Calculations on a neutral Ti vacancy (site 1 of 4) in Ti9NbZn2 (space group P4/mmm) (24-atom cell) with HSE (remark: doubtful: the average over energy may be far from the value at the Fermi level itself, and can even change the other way) yield a density of states within about 0.4 eV of the Fermi level of 0.895 states/eV per atom. Calculations on Ag4La3Mg4 (space group Immm, orthorhombic) with GGA-PBEsol yield a density of states within about 0.4 eV of the Fermi level of 0.866 states/eV per atom. Calculations on PdTi2Si2 (space group P4/mbm, tetragonal) with DFT-LDA yield a density of states within about 0.4 eV of the Fermi level of 0.606 states/eV per atom. With r²SCAN, we obtain for a P dopant on a Sb site in Zr5Sb3Se (space group P63/mcm, hexagonal) (1/12 substitution) a density of states within about 0.4 eV of the Fermi level of 0.558 states/eV per atom. With HSE, we obtain for Y4Ni2InSn4 (space group P-1) a density of states within about 0.4 eV of the Fermi level of 0.327 states/eV per atom. Calculations on neutral O in an interstitial position in Ta3Si2 (space group P4/mbm, tetragonal) (supercell of 30 atoms) with r²SCAN yield a density of states within about 0.4 eV of the Fermi level of 0.483 states/eV per atom. Calculations on ZrPt3TeSe7 (space group P3m1, trigonal) with HSE06+D3(BJ) (remark: doubtful: the average over energy may be far from the value at the Fermi level itself, and can even change the other way) yield a density of states within about 0.4 eV of the Fermi level of 0.186 states/eV per atom. With HSE, we obtain for PdRh3Sr2Ge4 (space group P-4m2, tetragonal) a density of states within about 0.4 eV of the Fermi level of 0.510 states/eV per atom. With mBEEF, we obtain for potarite (HgPd) (space group P4/mmm, tetragonal) a density of states within about 0.4 eV of the Fermi level of 0.282 states/eV per atom. With N12, we obtain for a Zr dopant on a Ta site in W7Ta (space group P-4m2, tetragonal) (1/4 substitution) a density of states within about 0.4 eV of the Fermi level of 0.564 states/eV per atom. Calculations on neutral antisite Sb on the Te sublattice in AuSbTe2 (space group Cmmm, orthorhombic) (supercell of 32 atoms) with HSEsol yield a density of states within about 0.4 eV of the Fermi level of 0.401 states/eV per atom. With r2SCAN+SOC, we obtain for Sr3PtSn3 (space group P-1) a density of states within about 0.4 eV of the Fermi level of 0.402 states/eV per atom. With HSE, we obtain for Pd3AgPt8Ge4 (space group Cm, monoclinic) a density of states within about 0.4 eV of the Fermi level of 0.243 states/eV per atom and an energy of mixing from Pt2PdGe and Pt2AgGe in the C2/m structure of 1.390 meV/atom. Calculations on a N dopant on a C site (site 2 of 4) in TiTa2C3 (space group Pmmm, orthorhombic) (16.7% N doping) with r2SCAN+SOC yield a density of states within about 0.4 eV of the Fermi level of 0.320 states/eV per atom. With r2SCAN+rVV10, we obtain for Au5PtNi3Sc9 (space group Cm, monoclinic) (closely spaced dopants) (remark: doubtful: the cells may differ in a second way, such as a distortion that only some of them made, so their differences needn't come from the stated change) a density of states within about 0.4 eV of the Fermi level of 0.637 states/eV per atom and an interaction energy of the pair (negative for attraction) of 0.051 eV. Calculations on a Mn dopant on a Ni site in ZnCuNiSr (space group R3m, rhombohedral) (1/8 substitution) with WC yield a density of states within about 0.4 eV of the Fermi level of 0.540 states/eV per atom, a spin polarisation near the Fermi level of -5.91 %, a net spin moment of the cell of 3.801 μB and a largest spin moment on one atom of 3.653 μB. With HSE, we obtain for a C dopant on a N site (next to 1 Hf and 5 Zr) in Zr3HfN2 (space group Amm2, orthorhombic) (1/8 substitution) a density of states within about 0.4 eV of the Fermi level of 0.355 states/eV per atom. Calculations on W3TaSe6Te2 (space group Pmm2, orthorhombic) with rVV10 yield a density of states within about 0.4 eV of the Fermi level of 0.282 states/eV per atom. With r2SCAN+SOC, we obtain for Ga3Ni4Ge (space group R3, rhombohedral) a density of states within about 0.4 eV of the Fermi level of 0.276 states/eV per atom. With mBEEF, we obtain for a Ge dopant on a Ga site in GaHf5 (space group Cmmm, orthorhombic) (1/6 substitution) a density of states within about 0.4 eV of the Fermi level of 1.003 states/eV per atom. With HSE, we obtain for a neutral Sc vacancy in CuSc2Y (space group Cmcm, orthorhombic) (supercell of 32 atoms) a density of states within about 0.4 eV of the Fermi level of 0.768 states/eV per atom. With DFT-LDA, we obtain for an As dopant on a Bi site (site 3 of 3) in Y4SbBi3 (space group P2/c, monoclinic) (1/12 substitution) (remark: doubtful) a density of states within about 0.4 eV of the Fermi level of 0.163 states/eV per atom. Calculations on Zn substituting for Cu in TiAgCu4 (space group F-43m) (1 in 16) with r²SCAN yield a density of states within about 0.4 eV of the Fermi level of 0.545 states/eV per atom. Calculations on a Cd dopant on a Ga site in Sn2GaIn (space group P4/mmm, tetragonal) (1/8 substitution) with HSEsol (remark: doubtful: the cells may differ in a second way, such as a distortion that only some of them made, so their differences needn't come from the stated change) yield a density of states within about 0.4 eV of the Fermi level of 0.413 states/eV per atom. With SCAN+rVV10, we obtain for neutral antisite Al on the Si sublattice in Al3Ca4Si (space group Pmm2, orthorhombic) (supercell of 32 atoms) a density of states within about 0.4 eV of the Fermi level of 0.575 states/eV per atom. Calculations on CuPt3Y2Ge4 (space group P-4m2, tetragonal) with mBEEF yield a density of states within about 0.4 eV of the Fermi level of 0.406 states/eV per atom. With r²SCAN, we obtain for an Ag dopant on a Ti site (site 1 of 2) in Ti2ZrHfSi8 (space group Pm, monoclinic) (1/4 substitution) a density of states within about 0.4 eV of the Fermi level of 0.253 states/eV per atom. With MS0, we obtain for a neutral N vacancy in sodium nitride (space group Pm-3m, cubic) (supercell of 32 atoms) a density of states within about 0.4 eV of the Fermi level of 0.217 states/eV per atom. Calculations on ZrTaNb2 (space group P4/mmm) with HSE yield a density of states within about 0.4 eV of the Fermi level of 1.209 states/eV per atom. Calculations on a neutral Pt interstitial in Pt4LaGe12 (space group Im-3, cubic) (supercell of 34 atoms) with rev-vdW-DF2 yield a density of states within about 0.4 eV of the Fermi level of 0.351 states/eV per atom. With GGA-PBEsol, we obtain for AlZn2Rh3 (space group Cmmm, orthorhombic) a density of states within about 0.4 eV of the Fermi level of 0.433 states/eV per atom. Calculations on Au4Cd4Ti3Zr5 (space group Pm, monoclinic) with BEEF-vdW yield a density of states within about 0.4 eV of the Fermi level of 0.764 states/eV per atom.